DFT results

the Si–C cleavage reaction of Si(OH)3-CH2SiH3 (a cluster modeling SiC or SiCO) with H3PO4 in water (explicit solvation by 3 extra waters, 1 molar etchant, dissociative channel) was studied in r2SCAN-D4/SMD//B3LYP-D4 (remark: this method missed its lab check), where its ΔG of the reactant complex vs. separated reactants (25 °C) equals 16.5 kJ/mol, its ΔG(IM1) vs. separated reactants (bond intact, 25 °C) equals 127.8 kJ/mol, its second-intermediate free energy ΔG measured from the separate reactants at 25 °C (bond ruptured, nothing bound in its place) equals 103.5 kJ/mol, its Gibbs energy of the third intermediate relative to the separated reactants (with the bond broken and nothing in its place, 25 °C) equals 103.6 kJ/mol, its ΔG‡ of TS4 measured from the separated reactants (Si–O bond-forming step, 25 °C) equals 116.4 kJ/mol and its Gibbs free energy of the product complex relative to the separated reactants at 25 °C equals -68.7 kJ/mol. Within ωB97M-V/SMD//B3LYP-D4, the aqueous cleavage of the Ge-H bond of GeH2(SiH3)-H (a cluster model of SiGe) by OH⁻ (3 further explicit waters, etchant at 1 mol/L, direct path with no adduct) (remark: this method missed its lab check) is found to have a ΔG of the reactant complex vs. separated reactants (25 °C) of 29.2 kJ/mol, a G(intermediate) − G(separated reactants) at 25 °C (bond broken, new group on the center) of 115.3 kJ/mol, a free energy of the hydrogen-transfer transition state TS2 with respect to the isolated reactants at 25 °C of 120.5 kJ/mol and a Gibbs free energy of the product complex relative to the separated reactants at 25 °C of 22.6 kJ/mol.